Calculated properties

According to HSE06 hybrid DFT, As substituting for Si at the Σ7 (321)[-111] symmetric tilt grain boundary in diamond-cubic Si (charge 0, one solute atom per 1.66 nm²) (remark: not checked against measurements) has a ΔE_seg for the most stable segregation site, bulk Si substitutional reference (negative = attractive) of -0.50 eV.